- gaseous VCl3(NEt2)⁺, singlet, cation of: trichloro(diethylamido)vanadium: ωB97M-V//ωB97X-D3(BJ) (remark: the ion is at best metastable) singlet–triplet electronic energy gap (E_T − E_S) 0.40 eV